{"compound": "amorphous phosphosilicate with a 1:8 phosphorus-to-silicon atom ratio (represented by Si₃₂P₄O₇₄)", "system": "reaction Si-O + H2S → Si-SH + H-O of one molecule with one Si-O bond, site selected as typical, Si–O distance 1.62 Å, first shell of 4 O for the attacked Si and 2 Si for the leaving O, Si–O–Si = 141°", "method": "transition-state theory on r2SCAN+rVV10", "remark": "not checked against measurements; the glass is a bond-switching model; other bonds change too; no tunnelling or back reaction", "log10 of the prefactor in s⁻¹ (including the zero-point term, 25 °C)": 14.7, "log10 of the rate constant in s⁻¹ (once the molecule is beside the bond, 400 °C)": -0.8, "log10 of the rate per bond in s⁻¹ (in equilibrium with the gas at 1 bar, 400 °C)": -13.1, "log10 of the prefactor in s⁻¹ (including the zero-point term, 400 °C)": 13.8, "log10 of the rate constant in s⁻¹ (once the molecule is beside the bond, 900 °C)": 5.2, "log10 of the rate per bond in s⁻¹ (in equilibrium with the gas at 1 bar, 900 °C)": -5.3}
{"compound": "borosilicate glass (Si₃₀B₈O₇₂ model, Si:B = 15:4)", "system": "reaction B-O + HCl → B-Cl + H-O of one molecule with one B-O bond, attack on B in one BO3 unit, breaking a representative 1.36 Å bond to the O that bridges 1 B and 1 Si at 143°", "method": "transition-state theory on r2SCAN+rVV10", "remark": "not checked against measurements; the glass is a bond-switching model; the highest of 2 saddles; no tunnelling or back reaction", "log10 of the prefactor in s⁻¹ (including the zero-point term, 900 °C)": 12.4}
{"compound": "silicon-rich hydrogenated amorphous silicon nitride (SiN:H) with 13% H (modelled as Si52N56H16)", "system": "reaction Si-Si + H2 → Si-H + H-Si of one molecule with one Si-Si bond, at one 2.37 Å bond picked as typical, with the attacked Si bonded to 1 H, 2 N and 1 Si, and the leaving Si to 2 N and 2 Si at angles of 105°, 115° and 124° to the bond", "method": "transition-state theory on r2SCAN+rVV10", "remark": "not checked against measurements; the glass is a bond-switching model; other bonds change too; the highest of 2 saddles; rough, as the saddle's unstable mode wasn't resolved; a higher saddle may lie on the way; no tunnelling or back reaction", "log10 of the prefactor in s⁻¹ (including the zero-point term, 25 °C)": 13.9, "log10 of the rate constant in s⁻¹ (once the molecule is beside the bond, 400 °C)": 9.1, "log10 of the rate per bond in s⁻¹ (in equilibrium with the gas at 1 bar, 400 °C)": -10.9, "log10 of the prefactor in s⁻¹ (including the zero-point term, 400 °C)": 13.3, "log10 of the rate constant in s⁻¹ (once the molecule is beside the bond, 900 °C)": 10.7, "log10 of the rate per bond in s⁻¹ (in equilibrium with the gas at 1 bar, 900 °C)": -3.5}
{"compound": "Ga₂O₃ in non-crystalline form", "system": "reaction Ga-O + HF → Ga-F + H-O of one molecule with one Ga-O bond, for one representative 1.84 Å Ga–O bond, attacked Ga coordinated by 5 O, leaving O by 3 Ga, at 99° and 129° to the breaking bond", "method": "transition-state theory on r2SCAN+rVV10", "remark": "not checked against measurements; a learned potential made the glass; other bonds change too; the attacked bond doesn't fully break; no tunnelling or back reaction", "log10 of the prefactor in s⁻¹ (including the zero-point term, 25 °C)": 12.8, "log10 of the prefactor in s⁻¹ (including the zero-point term, 400 °C)": 12.8, "log10 of the prefactor in s⁻¹ (including the zero-point term, 900 °C)": 12.8}
{"compound": "Si₄₀C₄₄H₆₀ model of a-SiC:H at 42 at% H", "system": "reaction Si-C + H2S → Si-SH + H-C of one molecule with one Si-C bond, d(Si–C) = 1.89 Å, bond selected for a low-lying product, attacked Si 4-fold coordinated by C, leaving C bonded to 1 H and 3 Si, angles 84°, 113°, 116° to the bond", "method": "transition-state theory on r2SCAN+rVV10", "remark": "not checked against measurements; the glass is a bond-switching model; the highest of 2 saddles; rough, as the saddle's unstable mode wasn't resolved; no tunnelling or back reaction", "log10 of the prefactor in s⁻¹ (including the zero-point term, 25 °C)": 12.9, "log10 of the rate constant in s⁻¹ (once the molecule is beside the bond, 400 °C)": -0.2, "log10 of the rate per bond in s⁻¹ (in equilibrium with the gas at 1 bar, 400 °C)": -9.9, "log10 of the prefactor in s⁻¹ (including the zero-point term, 400 °C)": 12.7, "log10 of the rate constant in s⁻¹ (once the molecule is beside the bond, 900 °C)": 5.2, "log10 of the rate per bond in s⁻¹ (in equilibrium with the gas at 1 bar, 900 °C)": -3.5}
{"compound": "amorphous Zr2Al2O7", "system": "reaction Zr-O + H2 → Zr-H + H-O of one molecule with one Zr-O bond, at one 2 Å bond picked for a low product, with the attacked Zr bonded to 6 O, and the leaving O to 3 Zr at angles of 103° and 126° to the bond", "method": "transition-state theory on r2SCAN+rVV10", "remark": "not checked against measurements; a learned potential made the glass; other bonds change too; includes the molecule's move from another atom, where it may react more easily; the attacked bond doesn't fully break; no tunnelling or back reaction", "log10 of the prefactor in s⁻¹ (including the zero-point term, 25 °C)": 14.2, "log10 of the prefactor in s⁻¹ (including the zero-point term, 400 °C)": 13.5, "log10 of the prefactor in s⁻¹ (including the zero-point term, 900 °C)": 13.2}
{"compound": "borophosphosilicate glass (BPSG) with 3 B and 2 P atoms per 14 Si atoms (Si₂₈B₆P₄O₇₅ cell)", "system": "reaction B-O + HBr → B-Br + H-O of one molecule with one B-O bond, for one 1.37 Å B–O bond chosen for a low-energy transition state, attacked B bonded to 3 O, leaving O bonded to 1 B and 1 Si with a bond angle of 118°", "method": "transition-state theory on r2SCAN+rVV10", "remark": "not checked against measurements; the glass is a bond-switching model; the attacked bond doesn't fully break; no tunnelling or back reaction", "log10 of the prefactor in s⁻¹ (including the zero-point term, 900 °C)": 11.6}
{"compound": "TiO₂ in non-crystalline form", "system": "reaction Ti-O + CH3OH → Ti-OCH3 + H-O of one molecule with one Ti-O bond, at one Ti–O–Ti linkage of 155°, 1.93 Å breaking bond selected for a low-energy final state, target Ti bonded to 5 O, leaving O to 2 Ti", "method": "transition-state theory on r2SCAN+rVV10", "remark": "not checked against measurements; a learned potential made the glass; other bonds change too; the attacked bond doesn't fully break; no tunnelling or back reaction", "log10 of the prefactor in s⁻¹ (including the zero-point term, 25 °C)": 14.9, "log10 of the prefactor in s⁻¹ (including the zero-point term, 400 °C)": 13.8, "log10 of the prefactor in s⁻¹ (including the zero-point term, 900 °C)": 13.4}